DFT results

scandium aluminum silicide (ScAl2Si2) (P-3m1), (0001) face, 6.2-Å-thick slab
functional: EV93
work function: 3.92 eV

LaYPdCu (F-43m), (110) surface, 5.0 Å film
functional: r2SCAN
work function: 2.67 eV

tantalum sulfide (TaS2), 2D sheet
functional: MS2
remark: doubtful: the cell's symmetry or starting geometry may have kept it from a lower structure
work function: 6.10 eV

lanthanum palladium arsenide (La2PdAs) (Cmcm), (001) face, 4.4-Å-thick slab
functional: HSEsol
work function: 2.77 eV

YZrZn2 intermetallic, film with its surfaces parallel to the (110) planes, roughly 7 angstroms thick, using the ordered phase's crystallographic axes
functional: HSEsol
work function: 3.77 eV

SrRuGa intermetallic, film with its surfaces parallel to the (101) planes, ~8 Å thick, indexed on the ordered crystal's axes, outermost Ga replaced by Al
functional: r2SCAN
work function: 3.72 eV

BaSr2Zn intermetallic (P4/mmm), (110) face, 8.4-Å-thick slab
functional: HSE06
work function: 2.49 eV

AuAl intermetallic (P63/mcm), (0001) face, 9.5-Å-thick slab
functional: r2SCAN
work function: 4.69 eV

titanium nickel sulfide (Ti3NiS6) (R-3), (11-20) face, 8.6-Å-thick slab
functional: r2SCAN
work function: 5.48 eV

Sc2As (P-62m), (10-10) surface, 6.3 Å film
functional: LDA
work function: 3.68 eV

TaNbMoMn intermetallic (P4mm), (110) face, 6.6-Å-thick slab
functional: r2SCAN
remark: doubtful: the cells may be in different spin or electronic states, so their differences needn't come from the stated change
work function: 4.65 eV

strontium calcium indium germanide (SrCa2In2Ge) (Cmcm), (010) face, 11.7-Å-thick slab
functional: PBEsol
work function: 2.78 eV